First-principles data

Q: What does r2SCAN (Freysoldt) give for AlGaN with 81% Al content doped with 10^19.1 cm⁻³ of silicon and grown at 1050 °C under Δμ(N) = −0.3 eV?
A: The common logarithm of the number of conduction electrons per cubic centimetre is 16.51 and the supersaturation μ − μ_sat of the donor species is 0.362 eV.

Q: What does the study of doping limits (r2SCAN+rVV10, against HSE06's band edges) give for HgIn2S4 in Fd-3m?
A: The p-type doping limit above the VBM is 1.16 eV and the n-type pinning energy below the CBM is -0.56 eV.